## intermetallic HfCoZn (Cmcm), uniaxial strain ε = +1.5% along [100]
rMS-RPBEl results
volume: 14.9 Å³/atom

## Ti6Cd2Cu (Fmmm)
HISS results
volume: 17.3 Å³/atom

## Pb₃Cd₂S₅ (lead cadmium sulfide) (R3̄m)
r²SCAN results
volume: 23.9 Å³/atom

## Cu₂HgPbS₄ (copper mercury lead sulfide) (I4̄2m), +2% (001) biaxial strain
mBEEF results
volume: 22.6 Å³/atom